DFT results

[LDA] trigonal Be8SeO7 (P3m1) (remark: doubtful: it includes the strain energy of another functional's geometry): energy of mixing from BeO and BeSe in the P63mc structure = 225.1 meV/atom